Simulation summary

With LAK on r²SCAN geometries, we obtain for AlP (F-43m) with Ge on 6.25% of the Al sites (1.5×10²¹ cm⁻³) (periodic array of neutral dopants, at the undoped r2SCAN lattice, no spin-orbit coupling) (remark: not checked against measurements; its carriers are neither clearly free nor bound) a mean energy of the majority-spin Ge s level in the conduction band (above the valence band edge) of 2.44 eV, a bottom of the majority-spin Ge s level in the conduction band (above the valence band edge) of 2.25 eV, a top of the majority-spin Ge s level in the conduction band (above the valence band edge) of 2.54 eV, a filling of the majority-spin Ge s level in the conduction band of 82 % and a share on Ge of the majority-spin Ge s level in the conduction band of 30 %.